Relaxed structures from a DFT study of the reaction O-H* + SnMe(NMe2)3 → O-Sn(NMe2)3* + CH4 (first ligand exchange) on hydroxylated rutile SnO2(110), with 4.7 terminal OH and 4.7 bridging OH per nm²

They can include metastable forms and reference structures, such as a clean host or a free molecule. Learned potentials proposed many of the starting structures, and made any amorphous part.

A slab (C7H45N3O108Sn49), relaxed in r2SCAN+rVV10 with the first 90 atoms held:
212
Lattice="11.7086 0 0 4.0184 10.9974 0 0 0 35" pbc="T T F"
H 0.828 0.143 6.003
H 3.453 1.976 6.006
H 6.062 3.806 6
H 8.692 5.643 6.003
H 11.317 7.475 6.007
H 13.927 9.304 6.001
O 2.922 1.295 6.444
O 5.537 3.125 6.444
O 8.164 4.962 6.444
O 10.786 6.794 6.445
O 13.402 8.622 6.445
O 4.319 10.459 6.444
H 6.565 1.755 6.693
H 9.187 3.588 6.692
H 11.807 5.422 6.694
H 2.718 7.256 6.695
H 5.341 9.089 6.694
H 7.963 10.921 6.693
O 7.095 1.01 7.107
O 9.716 2.843 7.107
O 12.337 4.676 7.109
O 3.249 6.51 7.108
O 5.871 8.343 7.108
O 8.492 10.176 7.108
O 9.669 0.12 8.24
O 12.29 1.953 8.241
O 3.202 3.786 8.242
O 5.824 5.619 8.24
O 8.445 7.452 8.241
O 11.066 9.284 8.242
Sn 2.659 1.777 8.392
Sn 5.279 3.61 8.392
Sn 7.901 5.443 8.391
Sn 10.522 7.275 8.392
Sn 13.143 9.109 8.392
Sn 4.056 10.942 8.392
Sn 8.5 1.793 8.464
Sn 11.122 3.626 8.466
Sn 2.034 5.459 8.466
Sn 4.655 7.292 8.465
Sn 7.277 9.125 8.466
Sn 9.898 10.958 8.466
O 4.719 1.633 8.638
O 7.339 3.466 8.635
O 9.961 5.299 8.638
O 12.582 7.132 8.639
O 3.494 8.965 8.635
O 6.116 10.798 8.637
O 7.262 0.776 9.745
O 9.883 2.609 9.745
O 12.504 4.442 9.746
O 3.417 6.274 9.745
O 6.038 8.107 9.745
O 8.659 9.94 9.746
O 11.658 0.071 10.449
O 2.571 1.904 10.45
O 5.192 3.738 10.449
O 7.813 5.571 10.449
O 10.434 7.403 10.45
O 13.055 9.236 10.45
Sn 1.314 0.911 11.747
O 5.114 1.058 11.712
Sn 3.936 2.744 11.747
O 7.735 2.891 11.712
Sn 6.556 4.577 11.747
O 10.356 4.724 11.713
Sn 9.178 6.41 11.747
O 12.977 6.557 11.713
Sn 11.799 8.243 11.747
O 3.89 8.39 11.713
Sn 14.42 10.076 11.748
O 6.511 10.223 11.714
Sn 7.173 0.905 11.802
Sn 9.794 2.737 11.802
Sn 12.415 4.57 11.802
Sn 3.328 6.403 11.802
Sn 5.949 8.236 11.802
Sn 8.57 10.069 11.802
O 9.226 0.759 11.857
O 11.847 2.592 11.857
O 2.76 4.425 11.857
O 5.381 6.258 11.858
O 8.002 8.091 11.858
O 10.623 9.924 11.857
O 2.657 1.782 13.054
O 5.278 3.615 13.054
O 7.899 5.448 13.054
O 10.52 7.281 13.055
O 13.141 9.114 13.055
O 4.054 10.947 13.054
O 7.116 0.977 13.847
O 9.739 2.814 13.846
O 12.361 4.647 13.844
O 3.286 6.47 13.846
O 5.907 8.301 13.851
O 8.527 10.131 13.852
O 9.641 0.166 15.031
O 12.262 2.002 15.029
Sn 11.697 0.019 15.098
Sn 2.601 1.847 15.11
Sn 8.466 1.844 15.149
Sn 5.225 3.682 15.097
O 3.17 3.827 15.057
Sn 7.851 5.517 15.099
Sn 13.707 5.514 15.141
O 5.797 5.663 15.052
Sn 10.473 7.352 15.096
O 8.419 7.495 15.051
Sn 13.1 9.189 15.107
O 11.043 9.331 15.064
Sn 5.84 0.013 15.159
O 4.66 1.697 15.188
O 7.286 3.532 15.194
Sn 11.086 3.677 15.151
O 9.909 5.365 15.192
O 12.532 7.202 15.193
Sn 4.628 7.348 15.156
O 3.447 9.025 15.177
Sn 7.242 9.175 15.161
O 6.069 10.858 15.178
O 7.21 0.853 16.445
O 12.447 4.531 16.443
O 3.359 6.359 16.441
O 9.829 2.687 16.45
O 5.985 8.193 16.474
O 8.596 10.014 16.465
O 11.626 0.13 17.125
O 5.133 3.804 17.149
O 2.497 1.935 17.174
O 7.763 5.651 17.158
O 10.388 7.477 17.152
O 13.054 9.313 17.171
O 5.063 1.126 18.219
O 7.688 2.963 18.273
O 10.298 4.788 18.282
O 12.935 6.624 18.272
O 3.863 8.437 18.343
Sn 3.886 2.782 18.421
Sn 6.52 4.617 18.422
Sn 9.15 6.46 18.429
Sn 11.781 8.307 18.41
O 6.463 10.251 18.386
Sn 1.244 0.937 18.493
Sn 7.115 0.985 18.498
Sn 9.753 2.797 18.509
Sn 12.362 4.648 18.494
Sn 3.282 6.463 18.482
Sn 5.909 8.295 18.549
Sn 8.527 10.148 18.525
Sn 14.429 10.155 18.48
O 2.728 4.465 18.649
O 5.35 6.276 18.627
O 9.168 0.808 18.652
O 11.822 2.666 18.653
O 7.99 8.132 18.71
O 10.603 9.964 18.65
O 2.7 1.749 19.812
O 5.299 3.574 19.786
O 7.925 5.409 19.801
O 10.58 7.236 19.776
O 13.163 9.066 19.809
O 4.033 10.977 19.757
H 3.27 1.004 20.188
H 5.832 2.821 20.186
H 8.457 4.657 20.195
H 11.117 6.486 20.175
H 13.683 8.307 20.185
O 8.366 10.759 20.444
O 6.807 1.429 20.456
O 9.478 3.262 20.473
O 12.109 5.126 20.46
O 3.023 6.879 20.47
O 5.66 8.251 20.614
H 4.908 7.633 20.685
H 6.141 0.797 20.777
H 2.457 6.188 20.846
H 8.895 2.598 20.868
H 11.542 4.457 20.87
H 8.036 10.095 21.114
H 4.589 10.286 21.219
H 8.139 7.365 21.471
H 9.57 8.372 21.679
H 14.214 10.702 21.985
C 8.662 8.015 22.174
H 14.579 8.979 22.19
H 1.949 0.804 22.347
H 11.974 1.346 22.253
N 4.546 10.255 22.264
H 5.916 6.013 22.382
N 7.819 9.154 22.538
C 14.823 9.984 22.537
H 4.236 6.513 22.616
C 0.937 0.61 22.701
Sn 5.874 8.648 22.93
H 9.382 10.479 22.937
C 5.246 6.601 23.009
H 8.969 7.419 23.048
C 8.515 10.051 23.456
H 14.614 10.06 23.601
H 0.916 0.682 23.787
H 7.864 10.864 23.775
H 5.283 6.259 24.041
H 8.883 9.544 24.357
N 5.857 9.268 24.932
H 7.545 8.01 25.127
H 4.085 10.374 25.214
C 6.675 8.343 25.701
C 4.651 9.563 25.675
H 3.97 8.701 25.799
H 6.13 7.437 26.023
H 7.054 8.827 26.612
H 4.913 9.902 26.687

A slab (C7H45N3O108Sn49), relaxed in r2SCAN+rVV10 with the first 90 atoms held:
212
Lattice="11.7086 0 0 4.0184 10.9974 0 0 0 35" pbc="T T F"
H 0.828 0.143 6.003
H 3.453 1.976 6.006
H 6.062 3.806 6
H 8.692 5.643 6.003
H 11.317 7.475 6.007
H 13.927 9.304 6.001
O 2.922 1.295 6.444
O 5.537 3.125 6.444
O 8.164 4.962 6.444
O 10.786 6.794 6.445
O 13.402 8.622 6.445
O 4.319 10.459 6.444
H 6.565 1.755 6.693
H 9.187 3.588 6.692
H 11.807 5.422 6.694
H 2.718 7.256 6.695
H 5.341 9.089 6.694
H 7.963 10.921 6.693
O 7.095 1.01 7.107
O 9.716 2.843 7.107
O 12.337 4.676 7.109
O 3.249 6.51 7.108
O 5.871 8.343 7.108
O 8.492 10.176 7.108
O 9.669 0.12 8.24
O 12.29 1.953 8.241
O 3.202 3.786 8.242
O 5.824 5.619 8.24
O 8.445 7.452 8.241
O 11.066 9.284 8.242
Sn 2.659 1.777 8.392
Sn 5.279 3.61 8.392
Sn 7.901 5.443 8.391
Sn 10.522 7.275 8.392
Sn 13.143 9.109 8.392
Sn 4.056 10.942 8.392
Sn 8.5 1.793 8.464
Sn 11.122 3.626 8.466
Sn 2.034 5.459 8.466
Sn 4.655 7.292 8.465
Sn 7.277 9.125 8.466
Sn 9.898 10.958 8.466
O 4.719 1.633 8.638
O 7.339 3.466 8.635
O 9.961 5.299 8.638
O 12.582 7.132 8.639
O 3.494 8.965 8.635
O 6.116 10.798 8.637
O 7.262 0.776 9.745
O 9.883 2.609 9.745
O 12.504 4.442 9.746
O 3.417 6.274 9.745
O 6.038 8.107 9.745
O 8.659 9.94 9.746
O 11.658 0.071 10.449
O 2.571 1.904 10.45
O 5.192 3.738 10.449
O 7.813 5.571 10.449
O 10.434 7.403 10.45
O 13.055 9.236 10.45
Sn 1.314 0.911 11.747
O 5.114 1.058 11.712
Sn 3.936 2.744 11.747
O 7.735 2.891 11.712
Sn 6.556 4.577 11.747
O 10.356 4.724 11.713
Sn 9.178 6.41 11.747
O 12.977 6.557 11.713
Sn 11.799 8.243 11.747
O 3.89 8.39 11.713
Sn 14.42 10.076 11.748
O 6.511 10.223 11.714
Sn 7.173 0.905 11.802
Sn 9.794 2.737 11.802
Sn 12.415 4.57 11.802
Sn 3.328 6.403 11.802
Sn 5.949 8.236 11.802
Sn 8.57 10.069 11.802
O 9.226 0.759 11.857
O 11.847 2.592 11.857
O 2.76 4.425 11.857
O 5.381 6.258 11.858
O 8.002 8.091 11.858
O 10.623 9.924 11.857
O 2.657 1.782 13.054
O 5.278 3.615 13.054
O 7.899 5.448 13.054
O 10.52 7.281 13.055
O 13.141 9.114 13.055
O 4.054 10.947 13.054
O 7.116 0.977 13.847
O 9.74 2.814 13.847
O 12.36 4.647 13.844
O 3.285 6.469 13.845
O 5.907 8.301 13.85
O 8.528 10.131 13.852
O 9.64 0.166 15.032
O 12.262 2.003 15.029
Sn 11.697 0.018 15.097
Sn 2.601 1.846 15.11
Sn 8.466 1.844 15.15
Sn 5.225 3.682 15.096
O 3.169 3.827 15.057
Sn 7.851 5.517 15.099
Sn 13.706 5.513 15.141
O 5.797 5.663 15.053
Sn 10.473 7.352 15.098
O 8.42 7.495 15.051
Sn 13.099 9.189 15.107
O 11.043 9.331 15.065
Sn 5.84 0.012 15.162
O 4.66 1.696 15.189
O 7.286 3.532 15.194
Sn 11.087 3.677 15.152
O 9.91 5.365 15.192
O 12.532 7.202 15.193
Sn 4.627 7.347 15.153
O 3.446 9.024 15.175
Sn 7.244 9.176 15.159
O 6.069 10.858 15.177
O 7.208 0.855 16.446
O 12.447 4.532 16.446
O 3.358 6.358 16.438
O 9.829 2.688 16.452
O 5.986 8.192 16.467
O 8.596 10.013 16.468
O 11.625 0.13 17.123
O 5.132 3.8 17.148
O 2.496 1.936 17.175
O 7.766 5.65 17.158
O 10.391 7.476 17.156
O 13.051 9.312 17.172
O 5.061 1.124 18.225
O 7.688 2.963 18.274
O 10.299 4.789 18.288
O 12.937 6.625 18.281
O 3.861 8.438 18.328
Sn 3.885 2.781 18.421
Sn 6.52 4.616 18.417
Sn 9.151 6.461 18.432
Sn 11.782 8.307 18.417
O 6.465 10.252 18.384
Sn 1.242 0.935 18.493
Sn 7.114 0.985 18.5
Sn 9.753 2.797 18.51
Sn 12.364 4.648 18.499
Sn 3.283 6.464 18.479
Sn 5.908 8.295 18.535
Sn 8.528 10.146 18.531
Sn 14.426 10.156 18.478
O 9.166 0.809 18.649
O 5.351 6.275 18.613
O 11.823 2.666 18.655
O 2.73 4.466 18.653
O 7.988 8.13 18.711
O 10.604 9.964 18.65
O 2.701 1.746 19.813
O 5.299 3.575 19.786
O 7.921 5.409 19.803
O 10.577 7.238 19.784
O 13.166 9.071 19.814
O 4.026 10.979 19.754
H 3.268 1.001 20.19
H 5.832 2.821 20.185
H 8.452 4.657 20.197
H 11.114 6.489 20.182
H 13.689 8.316 20.194
O 6.805 1.429 20.457
O 9.478 3.261 20.474
O 12.116 5.12 20.466
O 3.051 6.895 20.468
O 8.372 10.742 20.456
H 4.858 7.661 20.645
O 5.635 8.251 20.586
H 6.14 0.794 20.777
H 8.902 2.592 20.871
H 11.548 4.45 20.873
H 2.511 6.197 20.867
H 8.058 10.063 21.122
H 4.536 10.242 21.205
H 8.101 7.294 21.487
H 9.566 8.217 21.813
H 5.944 6.019 22.013
H 12.187 1.336 22.096
C 8.604 7.911 22.233
N 4.59 10.238 22.249
H 2.114 0.678 22.258
H 14.275 10.837 22.293
H 14.539 9.087 22.4
N 7.803 9.107 22.527
C 1.085 0.58 22.602
H 4.351 6.279 22.74
C 14.912 10.061 22.723
C 5.418 6.453 22.862
Sn 5.859 8.548 22.898
H 8.8 7.299 23.127
H 9.511 10.132 23.142
C 8.495 9.941 23.505
H 7.999 10.908 23.605
H 1.037 0.727 23.679
H 5.766 6.013 23.795
H 14.888 10.116 23.812
H 8.572 9.479 24.5
N 5.53 8.913 24.911
H 4.286 7.216 25.058
H 6.551 10.741 25.15
C 4.546 8.117 25.613
C 5.812 10.12 25.651
H 3.61 8.672 25.801
H 4.91 10.737 25.819
H 4.926 7.801 26.597
H 6.21 9.878 26.648

A slab (C7H45N3O108Sn49), relaxed in r2SCAN+rVV10 with the first 90 atoms held:
212
Lattice="11.7086 0 0 4.0184 10.9974 0 0 0 35" pbc="T T F"
H 0.828 0.143 6.003
H 3.453 1.976 6.006
H 6.062 3.806 6
H 8.692 5.643 6.003
H 11.317 7.475 6.007
H 13.927 9.304 6.001
O 2.922 1.295 6.444
O 5.537 3.125 6.444
O 8.164 4.962 6.444
O 10.786 6.794 6.445
O 13.402 8.622 6.445
O 4.319 10.459 6.444
H 6.565 1.755 6.693
H 9.187 3.588 6.692
H 11.807 5.422 6.694
H 2.718 7.256 6.695
H 5.341 9.089 6.694
H 7.963 10.921 6.693
O 7.095 1.01 7.107
O 9.716 2.843 7.107
O 12.337 4.676 7.109
O 3.249 6.51 7.108
O 5.871 8.343 7.108
O 8.492 10.176 7.108
O 9.669 0.12 8.24
O 12.29 1.953 8.241
O 3.202 3.786 8.242
O 5.824 5.619 8.24
O 8.445 7.452 8.241
O 11.066 9.284 8.242
Sn 2.659 1.777 8.392
Sn 5.279 3.61 8.392
Sn 7.901 5.443 8.391
Sn 10.522 7.275 8.392
Sn 13.143 9.109 8.392
Sn 4.056 10.942 8.392
Sn 8.5 1.793 8.464
Sn 11.122 3.626 8.466
Sn 2.034 5.459 8.466
Sn 4.655 7.292 8.465
Sn 7.277 9.125 8.466
Sn 9.898 10.958 8.466
O 4.719 1.633 8.638
O 7.339 3.466 8.635
O 9.961 5.299 8.638
O 12.582 7.132 8.639
O 3.494 8.965 8.635
O 6.116 10.798 8.637
O 7.262 0.776 9.745
O 9.883 2.609 9.745
O 12.504 4.442 9.746
O 3.417 6.274 9.745
O 6.038 8.107 9.745
O 8.659 9.94 9.746
O 11.658 0.071 10.449
O 2.571 1.904 10.45
O 5.192 3.738 10.449
O 7.813 5.571 10.449
O 10.434 7.403 10.45
O 13.055 9.236 10.45
Sn 1.314 0.911 11.747
O 5.114 1.058 11.712
Sn 3.936 2.744 11.747
O 7.735 2.891 11.712
Sn 6.556 4.577 11.747
O 10.356 4.724 11.713
Sn 9.178 6.41 11.747
O 12.977 6.557 11.713
Sn 11.799 8.243 11.747
O 3.89 8.39 11.713
Sn 14.42 10.076 11.748
O 6.511 10.223 11.714
Sn 7.173 0.905 11.802
Sn 9.794 2.737 11.802
Sn 12.415 4.57 11.802
Sn 3.328 6.403 11.802
Sn 5.949 8.236 11.802
Sn 8.57 10.069 11.802
O 9.226 0.759 11.857
O 11.847 2.592 11.857
O 2.76 4.425 11.857
O 5.381 6.258 11.858
O 8.002 8.091 11.858
O 10.623 9.924 11.857
O 2.657 1.782 13.054
O 5.278 3.615 13.054
O 7.899 5.448 13.054
O 10.52 7.281 13.055
O 13.141 9.114 13.055
O 4.054 10.947 13.054
O 9.743 2.811 13.849
O 12.363 4.643 13.849
O 3.28 6.478 13.85
O 7.119 0.973 13.851
O 5.901 8.31 13.854
O 8.52 10.139 13.856
O 9.644 0.165 15.049
O 12.263 1.999 15.046
O 3.174 3.832 15.048
O 5.797 5.666 15.049
O 8.417 7.495 15.05
Sn 11.696 0.021 15.099
Sn 8.465 1.845 15.15
Sn 2.607 1.853 15.098
Sn 5.227 3.686 15.098
Sn 7.849 5.518 15.098
Sn 13.708 5.513 15.148
Sn 10.469 7.352 15.097
Sn 13.091 9.185 15.095
O 11.037 9.329 15.052
Sn 5.84 0.012 15.167
O 4.665 1.7 15.192
O 7.287 3.533 15.198
Sn 11.087 3.679 15.155
O 9.908 5.364 15.198
O 12.529 7.198 15.195
Sn 4.625 7.349 15.157
O 3.443 9.032 15.199
Sn 7.243 9.177 15.163
O 6.063 10.864 15.203
O 3.363 6.352 16.449
O 7.22 0.846 16.453
O 9.833 2.681 16.454
O 12.455 4.517 16.455
O 5.988 8.185 16.47
O 8.598 10.011 16.473
O 11.613 0.15 17.162
O 2.514 1.979 17.158
O 5.135 3.821 17.155
O 7.759 5.654 17.159
O 10.378 7.48 17.157
O 13.005 9.309 17.153
O 5.064 1.129 18.212
O 7.688 2.956 18.269
O 10.307 4.786 18.272
O 12.927 6.622 18.273
O 3.839 8.456 18.278
O 6.45 10.272 18.332
Sn 1.286 0.966 18.443
Sn 3.904 2.792 18.435
Sn 6.522 4.624 18.43
Sn 9.146 6.461 18.432
Sn 11.764 8.296 18.43
Sn 14.381 10.131 18.424
Sn 7.116 0.98 18.505
Sn 9.745 2.809 18.507
Sn 12.368 4.641 18.508
Sn 3.275 6.475 18.494
Sn 5.901 8.3 18.533
Sn 8.519 10.152 18.539
O 9.195 0.804 18.674
O 11.821 2.635 18.676
O 2.736 4.472 18.673
O 5.35 6.294 18.663
O 7.974 8.134 18.718
O 10.599 9.964 18.66
O 2.697 1.739 19.797
O 5.314 3.573 19.793
O 7.941 5.4 19.792
O 10.565 7.23 19.79
O 13.168 9.085 19.794
O 4.071 10.913 19.795
H 3.262 0.985 20.191
H 5.85 2.816 20.192
H 8.471 4.647 20.199
H 11.1 6.479 20.193
H 13.697 8.334 20.196
H 4.579 10.166 20.213
O 8.326 10.765 20.442
O 6.801 1.437 20.453
O 9.482 3.294 20.462
O 12.108 5.122 20.463
O 3.016 6.979 20.453
O 5.51 8.625 20.525
H 4.796 7.995 20.736
H 6.139 0.803 20.783
H 8.96 2.61 20.904
H 11.566 4.444 20.891
H 2.502 6.295 20.906
H 8.032 10.104 21.162
H 8.207 7.442 21.547
H 4.869 5.695 21.606
H 6.534 6.274 21.575
H 9.656 8.35 21.964
C 5.738 5.937 22.234
C 8.665 8.054 22.323
H 3.653 9.997 22.314
H 0.875 0.262 22.389
N 7.861 9.254 22.559
H 6.069 4.998 22.704
C 4.465 10.406 22.912
H 9.52 10.444 23.034
N 5.431 6.922 23.246
H 8.801 7.439 23.226
Sn 5.928 8.884 23.253
H 3.366 6.449 23.469
C 8.561 10.154 23.478
H 3.96 0.068 23.638
H 4.073 10.723 23.877
C 4.294 6.541 24.057
H 4.475 5.565 24.529
H 8.765 9.701 24.457
H 4.126 7.268 24.855
N 6.153 9.023 25.308
H 1.68 0.071 25.413
H 6.778 7.038 25.491
C 6.835 7.982 26.037
C 6.19 10.287 25.995
H 7.9 8.214 26.212
H 7.219 10.627 26.205
H 6.379 7.836 27.027
H 5.676 10.222 26.966

A slab (C7H45N3O108Sn49), relaxed in r2SCAN+rVV10 with the first 90 atoms held:
212
Lattice="11.7086 0 0 4.0184 10.9974 0 0 0 35" pbc="T T F"
H 0.828 0.143 6.003
H 3.453 1.976 6.006
H 6.062 3.806 6
H 8.692 5.643 6.003
H 11.317 7.475 6.007
H 13.927 9.304 6.001
O 2.922 1.295 6.444
O 5.537 3.125 6.444
O 8.164 4.962 6.444
O 10.786 6.794 6.445
O 13.402 8.622 6.445
O 4.319 10.459 6.444
H 6.565 1.755 6.693
H 9.187 3.588 6.692
H 11.807 5.422 6.694
H 2.718 7.256 6.695
H 5.341 9.089 6.694
H 7.963 10.921 6.693
O 7.095 1.01 7.107
O 9.716 2.843 7.107
O 12.337 4.676 7.109
O 3.249 6.51 7.108
O 5.871 8.343 7.108
O 8.492 10.176 7.108
O 9.669 0.12 8.24
O 12.29 1.953 8.241
O 3.202 3.786 8.242
O 5.824 5.618 8.24
O 8.445 7.452 8.241
O 11.066 9.284 8.242
Sn 2.659 1.777 8.392
Sn 5.279 3.61 8.392
Sn 7.901 5.443 8.391
Sn 10.522 7.275 8.392
Sn 13.143 9.109 8.392
Sn 4.056 10.942 8.392
Sn 8.5 1.793 8.464
Sn 11.122 3.626 8.466
Sn 2.034 5.459 8.466
Sn 4.655 7.292 8.465
Sn 7.277 9.125 8.466
Sn 9.898 10.958 8.466
O 4.719 1.633 8.638
O 7.339 3.466 8.635
O 9.961 5.299 8.638
O 12.582 7.132 8.638
O 3.494 8.965 8.635
O 6.116 10.798 8.637
O 7.262 0.776 9.745
O 9.883 2.609 9.745
O 12.504 4.442 9.746
O 3.417 6.274 9.746
O 6.038 8.107 9.745
O 8.659 9.94 9.746
O 11.658 0.071 10.449
O 2.571 1.904 10.45
O 5.192 3.738 10.449
O 7.813 5.57 10.449
O 10.434 7.403 10.45
O 13.056 9.236 10.45
Sn 1.314 0.911 11.747
O 5.114 1.058 11.712
Sn 3.936 2.744 11.747
O 7.735 2.891 11.712
Sn 6.556 4.577 11.747
O 10.356 4.724 11.713
Sn 9.178 6.41 11.747
O 12.977 6.557 11.713
Sn 11.799 8.243 11.747
O 3.89 8.39 11.713
Sn 14.42 10.076 11.748
O 6.511 10.223 11.714
Sn 7.173 0.904 11.802
Sn 9.794 2.737 11.802
Sn 12.415 4.57 11.802
Sn 3.328 6.403 11.802
Sn 5.949 8.236 11.802
Sn 8.57 10.069 11.802
O 9.226 0.759 11.857
O 11.847 2.592 11.857
O 2.76 4.425 11.858
O 5.381 6.258 11.858
O 8.002 8.091 11.858
O 10.623 9.924 11.857
O 2.657 1.782 13.054
O 5.278 3.615 13.054
O 7.899 5.448 13.054
O 10.52 7.28 13.054
O 13.141 9.114 13.054
O 4.054 10.947 13.054
O 7.125 0.963 13.847
O 9.741 2.813 13.844
O 12.362 4.646 13.848
O 3.276 6.482 13.847
O 5.907 8.302 13.849
O 8.528 10.132 13.852
O 12.259 2 15.033
O 3.176 3.838 15.028
Sn 11.702 0.023 15.103
O 9.648 0.165 15.058
Sn 8.463 1.845 15.142
Sn 2.61 1.853 15.092
Sn 5.222 3.681 15.112
Sn 7.846 5.515 15.098
O 5.791 5.661 15.059
Sn 4.623 7.348 15.15
Sn 10.471 7.348 15.099
O 8.417 7.493 15.055
Sn 13.096 9.183 15.095
O 11.041 9.326 15.059
Sn 5.842 0.009 15.169
O 4.672 1.696 15.172
O 7.281 3.53 15.194
Sn 11.088 3.679 15.154
O 9.906 5.362 15.192
Sn 13.71 5.512 15.152
O 12.53 7.197 15.192
O 3.448 9.034 15.192
Sn 7.246 9.179 15.16
O 6.065 10.859 15.178
O 7.215 0.857 16.446
O 9.82 2.692 16.443
O 12.449 4.53 16.457
O 3.36 6.368 16.452
O 5.983 8.189 16.458
O 8.595 10.015 16.473
O 2.53 1.975 17.112
O 11.646 0.144 17.166
O 5.11 3.788 17.179
O 7.751 5.632 17.156
O 10.387 7.459 17.158
O 13.034 9.287 17.15
O 5.072 1.11 18.274
O 7.68 2.946 18.28
O 10.304 4.792 18.286
O 12.928 6.623 18.316
O 3.855 8.459 18.3
Sn 6.501 4.607 18.425
Sn 9.137 6.45 18.427
Sn 11.769 8.291 18.426
Sn 14.395 10.139 18.412
O 6.472 10.268 18.355
Sn 1.317 0.995 18.451
Sn 7.125 0.967 18.501
Sn 3.863 2.756 18.494
Sn 9.737 2.813 18.494
Sn 12.375 4.629 18.517
Sn 3.283 6.479 18.502
Sn 5.916 8.304 18.513
O 11.785 2.64 18.638
O 10.629 9.956 18.592
Sn 8.53 10.148 18.552
O 9.205 0.802 18.653
O 2.739 4.499 18.667
O 5.361 6.303 18.68
O 7.97 8.11 18.691
O 2.617 1.802 19.741
O 5.314 3.567 19.823
O 7.924 5.375 19.784
O 10.542 7.245 19.804
O 13.178 9.092 19.794
O 4.072 10.904 19.807
H 5.846 2.811 20.207
H 8.454 4.624 20.183
H 11.075 6.497 20.199
H 13.708 8.35 20.197
H 4.6 10.129 20.151
O 6.85 1.382 20.468
O 9.479 3.254 20.469
O 12.08 5.065 20.483
O 3.073 6.97 20.479
O 5.543 8.719 20.521
O 8.559 10.425 20.525
H 6.245 0.692 20.793
H 11.452 4.417 20.837
H 4.834 8.094 20.76
H 8.91 2.579 20.866
H 2.551 6.285 20.92
H 8.348 9.607 21.027
H 2.638 0.685 21.177
H 6.852 6.99 21.704
H 12.08 1.061 21.831
H 8.602 6.847 21.781
H 1.385 2.508 21.852
N 2.43 0.715 22.197
C 1.204 1.547 22.335
H 3.658 2.415 22.308
C 7.721 7.199 22.325
H 3.581 9.768 22.269
H 4.504 0.867 22.478
N 7.857 8.631 22.564
H 9.938 8.661 22.666
C 3.611 1.421 22.757
H 3.983 8.14 22.841
C 4.109 9.204 23.036
Sn 6.191 9.701 23.026
H 7.652 6.617 23.258
C 9.083 8.926 23.299
H 0.969 1.695 23.388
H 9.153 9.985 23.544
H 3.532 1.492 23.839
H 3.718 9.452 24.022
H 9.17 8.358 24.237
N 6.652 10.19 24.991
H 1.835 1.136 25.171
H 7.276 8.192 25.257
C 1.85 0.184 25.701
C 6.746 8.981 25.797
H 4.82 10.881 25.885
H 5.763 8.578 26.099
H 2.298 0.374 26.686
H 7.306 9.18 26.72
